First-principles data

With ωB97M-V/SMD//B3LYP-D4 with no outer waters, we obtain for the aqueous conversion of [Ta(HPO4)(OH)4(H2O)]⁻ (octahedral, singlet, ligand bound by 1 phosphoryl O, protonated at phosphoryl O) to [Ta(H2PO4)(OH)5]⁻ (octahedral, singlet, ligand bound by 1 phosphoryl O, protonated at phosphoryl O ×2) (balanced by liquid water; ligand, in any protonation state: phosphate) (remark: not checked against measurements) a standard Gibbs free energy change at 25 °C of 2.6 kJ mol⁻¹.

With ωB97M-V/SMD//B3LYP-D4 with no outer waters, we obtain for the aqueous conversion of [Zr(O2)(OH)3(H2O)]⁻ (roughly trigonal prismatic, singlet, ligand bound by 2 O) to [Zr(HO2)(OH)4]⁻ (trigonal prismatic, singlet, ligand bound by 1 O and 1 OH, protonated at coordinated O) (balanced by liquid water; ligand, in any protonation state: peroxide) (remark: not checked against measurements) a standard Gibbs free energy change at 25 °C of 12.1 kJ mol⁻¹.

Calculations on the aqueous conversion of [Hf(C6H5O7)(OH)(H2O)3] (distorted capped trigonal prismatic, singlet, ligand bound by 1 alcohol O and 2 carboxyl O, protonated at carboxyl O) to [Hf(C6H6O7)(OH)2(H2O)2] (pentagonal bipyramidal, singlet, ligand bound by 1 alcohol OH and 2 carboxyl O, protonated at carboxyl O and coordinated alcohol O) (balanced by liquid water; ligand, in any protonation state: citrate) with LC-ωPBE-D3(BJ)/SMD//B3LYP-D4 with no outer waters (remark: not checked against measurements) yield a standard Gibbs free energy change at 25 °C of 11.8 kJ mol⁻¹.

With ωB97M-V/SMD//B3LYP-D4 with 12 explicit outer waters and a learned potential's vibrations, we obtain for the aqueous conversion of [Ti(NH3)(OH)4] (trigonal bipyramidal, singlet) to [Ti(NH3)(OH)4(H2O)] (octahedral, singlet) (H₂O(l) used to balance the equation) (remark: not checked against measurements; unsure by about 10 kJ/mol) a standard Gibbs free energy change at 25 °C of 2.0 kJ mol⁻¹.